DFT results

At the DFT-r2SCAN level, VN (Fm-3m) (in shear on (111) along [11-2], other stresses relaxed) (remark: in r2SCAN the structure is unstable, or nearly so, even before it's strained) shows a shear modulus G at small strain of 198 GPa.
At the DFT-r2SCAN level, NbN (Fm-3m) (in shear on (110) along [001], other stresses relaxed) (remark: in r2SCAN the structure is unstable, or nearly so, even before it's strained) shows a shear modulus G at small strain of 66 GPa.
At the DFT-r2SCAN level, V2AlC (P6_3/mmc) (MAX-phase structure, in shear on (10-10) along [-12-10], other stresses relaxed) shows a shear modulus G at small strain of 133 GPa.
At the DFT-r2SCAN level, GaSb (F-43m) (in shear on (110) along [1-10], other stresses relaxed) shows a shear modulus G at small strain of 24.4 GPa.
At the DFT-r2SCAN level, CoSi2 (Fm-3m) (fluorite-type structure, in shear on (111) along [1-10], other stresses relaxed) shows a shear modulus G at small strain of 62 GPa.